At the r2SCAN meta-GGA level, tetragonal AgGa3La4 (P4/mmm, no. 123) shows a volume per atom of 27.2 Å^3/atom.
According to r2SCAN meta-GGA, monoclinic Ag4AuMg (C2/m, no. 12) has a volume per atom of 17.4 Å^3/atom.